Computed values

When the Ta-Y pair (Ta(Hf)–Y(Hf)) in monoclinic HfO2 (P21/c) (charge -1, spin 1/2, about C1 symmetry, nucleus: Hf with 7 O at 2.06 to 2.25 Å, 3.43 Å from the atom with the most spin) is calculated with r2SCAN on HSE06 geometries (remark: hardly checked against measurements for such a metal; the isotropic part lacks core polarization), the A_iso(¹⁷⁷Hf) is 10.7 MHz and the ¹⁷⁷Hf anisotropic hyperfine parameter b (A∥ = a + 2b) is 0.41 MHz.
When Mn on the Hf site (Mn(Hf)) in HfZrO4 (Pc) (polar orthorhombic phase, Hf and Zr in alternate (001) planes, charge -2, spin 5/2, about C1 symmetry, nucleus: Hf with 7 O at 2.05 to 2.28 Å, 3.69 Å from the atom with the most spin) is calculated with PBEsol on HSE06 geometries (remark: hardly checked against measurements for such a metal; the isotropic part lacks core polarization), the A_iso(¹⁷⁷Hf) is 0.93 MHz and the ¹⁷⁷Hf anisotropic hyperfine parameter b (A∥ = a + 2b) is 0.11 MHz.